Calculated properties

Formula	Symmetry	System	Method	Remark	Result
NaLiSe	P42/mmc, #131	-	r2SCAN	-	reciprocal of the direction-averaged inverse hole effective mass 0.787 mₑ
GaBNP	P3m1, #156	-	PBEsol	-	lattice parameter a 3.179 angstrom; c-axis length 5.350 angstrom; mass density 4.452 g/cm3; average nearest-neighbor distance ⟨dNN⟩ 1.773 angstrom; minimum distance from N to its nearest neighbors 1.577 angstrom; longest N–X distance (X = first-shell neighbor) 1.577 angstrom
Mo3Rh2Pt	P-6m2	-	PBEsol	-	wavenumber of the lowest-lying optical phonon at the Brillouin zone centre (negative if imaginary) 71.24 1/cm
ordered In0.5Ga0.5SbSeTe2	Pm, #6	-	rVV10	-	near-Fermi-level density of states (DOS, window half-width ≈ 0.4 eV) 0.293 states/eV per atom
GaPOSeS2	P1, #1	-	PBEsol	-	ΔEf -0.8 eV/atom
ordered AlP0.5Sb0.5	I-42d, #122	-	HSE06	-	volume 24 Å^3/atom
half-Heusler TiIrAs	-	-1% biaxial strain parallel to (001)	r2SCAN	-	mass density 10.24 g/cm3; average nearest-neighbor distance ⟨dNN⟩ 2.550 angstrom; minimum distance from As to its nearest neighbors 2.550 angstrom; longest As–X distance (X = first-shell neighbor) 2.550 angstrom; strain along the (001) plane normal 1.204 %
In2Al2N3As	Cmm2, #35	using the Ga2Al2N3As cell parameters	r2SCAN	-	calculated energy gap 0.0 eV
WRu2Ir	Cmcm, #63	-	r2SCAN	-	resistivity ρ at 300 K 17 μΩ-cm
rock-salt TiC	Fm-3m, #225	-1% [111] uniaxial strain	HISS	without LO-TO splitting	ω_max(Γ) 537 1/cm
MnCo2Zn4	R-3m, #166	using the MnCo2Al4 cell parameters	PBEsol	doubtful: the cells may differ in a second way, such as a distortion that only some of them made, so their differences needn't come from the stated change; without LO-TO splitting	ω_max(Γ) 254 1/cm
In4Al2NSbAs4	Pm	+1.5% uniaxial strain along [100]	LDA	-	E(ε) − E(0) 1.411 meV/atom; uniaxial tensile stress (negative in compression) 1.247 GPa
ordered Rb0.5K1.5NaP	P3m1, #156	-	LC-ωPBE	-	second-order elastic constant C33 30.35 GPa; second-order elastic constant C44 11.53 GPa; Poisson's ratio νH in the Hill approximation 0.241; isotropic aggregate VP 4.216 km s⁻¹; shear sound speed (polycrystalline) 2.464 km s⁻¹; Debye temperature ΘD from the average sound velocity 260.4 K
CeTeH	P63/mmc	-	PBEsol+SOC	-	near-Fermi-level density of states (DOS, window half-width ≈ 0.2 eV) 2.380 states/eV per atom; maximum site-projected spin moment 0.851 μ_B; max. abs. orbital moment on a single atom 0.861 μ_B
ordered Ga0.5Al0.5As	Pmm2, #25	-	DD-r²SCANH	-	calculated direct band gap 2.107 eV
ordered SiTe0.5S1.5	Cm, #8	-	LDA	-	ΔEf -0.5 eV/atom
WSe2O	P4/mmm, #123	-	HSE06	doubtful: the cell and its end members may not have kept one structure	energy of mixing ΔE_mix (reference states: WO3 and WSe3, both in space group Pm-3m) -15.38 meV/atom
Li2TlGaTe4	I-4, #82	-	PET-OMat-S (machine-learned potential)	-	volume 33 Å^3/atom
MnFeAuAl3	I4/mmm, #139	-	PET-OMat-S (machine-learned potential)	doubtful: it relaxed to a cell whose proportions differ from the given one's by over 8%; without LO-TO splitting	ω_max(Γ) 358 1/cm
La4Fe2Zn2BC	I4/mmm	-	PBEsol	-	ΔEf -0.1 eV/atom
ordered CaZn0.25Hg0.75As	P1, #1	-	HSE06	-	calculated energy gap 0.8 eV
Pb4MgTeSe4	I4/m, #87	-	HSE06	doubtful: it includes the strain energy of another functional's geometry	ΔEf -0.7 eV/atom
Pb4ZnS3Se2	I4mm, #107	-	HSE06	-	calculated direct band gap 1.482 eV; reciprocal of the direction-averaged inverse hole effective mass 0.696 mₑ
NbTaSnSe6	P3m1, #156	-	rVV10	-	volume 24 Å^3/atom